First-principles data

According to r²SCAN+rVV10, a vacuum-separated HfO$_{2}$ (101) slab containing 8 cation planes and constructed from the non-centrosymmetric orthorhombic structure (space group Pca2_1) (polar axis c, at +1.5% biaxial strain, with 1 × (OH⁻ added on the positive face and H⁺ added on the negative face) per 37 Å² cell) (remark: not checked against measurements) has a surface energy (mean of both faces, relative to the equally strained crystal and free H2O at 0 K) of 1.58 J/m2, an energy relative to the bulk monoclinic (P21/c) phase without strain and free H2O at 0 K of 526.2 meV per cation, an energy of the equally strained crystal that it was cut from relative to the bulk monoclinic (P21/c) phase without strain of 63.3 meV per cation and an energy change from the bare film (per pair of charges put on the faces, taking up H2O, negative if favorable) of -3.227 eV.
According to r²SCAN on r²SCAN+rVV10 geometries, a vacuum-separated Hf$_{0.5}$Zr$_{0.5}$O$_{2}$ (100) slab containing 2 cation planes and constructed from the non-centrosymmetric orthorhombic structure (space group Pca2_1) (polar axis c, Hf and Zr in alternate planes, with 2 × (O replaced by 2 F) on each face per 26 Å² cell) (remark: not checked against measurements) has a surface energy (mean of both faces, relative to the crystal and free HF and H2O at 0 K) of -1.24 J/m2, an energy relative to the bulk monoclinic (P21/c) phase and free HF and H2O at 0 K of -930.4 meV per cation, an energy of the crystal that it was cut from relative to the bulk monoclinic (P21/c) phase of 54.6 meV per cation and a vacuum level at the polarization's positive face minus that at its negative face of 0.07 eV.
At the HSE06 on r²SCAN+rVV10 geometries level, a vacuum-separated ZrO$_{2}$ (010) slab containing 6 cation planes and constructed from the non-centrosymmetric orthorhombic structure (space group Pca2_1) (polar axis c, with 1 × (O replaced by NH) on each face per 27 Å² cell) (remark: not checked against measurements) shows a surface energy (mean of both faces, relative to the crystal and free NH3 and H2O at 0 K) of 2.45 J/m2, an energy relative to the bulk monoclinic (P21/c) phase and free NH3 and H2O at 0 K of 746.6 meV per cation, an energy of the crystal that it was cut from relative to the bulk monoclinic (P21/c) phase of 62.7 meV per cation and an energy change from the bare film (per O replaced by NH, taking up NH3 and giving off H2O, negative if favorable) of 1.183 eV.